Calculated properties

OH⁺ + TiF3 + 2e⁻ fragmentation channel of gas-phase TiF3(OH) under electron impact / PBE0-D3(BJ)//ωB97X-D3(BJ) (remark: not checked against measurements) / reaction threshold energy from thermochemistry at 0 K: 17.41 eV
O-vacancy defect near the interface between SiO2 and Si(110), 5.5 Å from interface 2 in a-SiO2, coordinated by 2 Si / HSE06 hybrid DFT (remark: one site in one model; not converged with the cell's size; this method missed its lab check) / effective Hubbard correlation energy U of the defect at charge +1: -1.16 eV
amorphous ternary oxide containing indium and zinc in a mole ratio of 2 to 1, O atom (bonded to 2 In and 2 Zn; 2.48 Å from the defect) at an O vacancy holding two H (charge 0; as two H on metals; the missing O was bonded to 4 In; nearest metals In at 2.1 Å, In at 2.2 Å, In at 2.7 Å, In at 3.0 Å and In at 3.5 Å) / LAK on r²SCAN geometries (remark: such values missed their lab check; a learned potential made the glass; the structure isn't a minimum in HSE06) / electric quadrupole coupling constant C_Q of the O-17 nucleus: -2.66 MHz
a single Cu adatom on two layers of pseudomorphic Cu on Rh(111) / RPBE (remark: not checked against measurements; the program warned about an electronic state; the added element's arrangement is assumed) / activation energy for adatom hopping along the easiest direction: 0.059 eV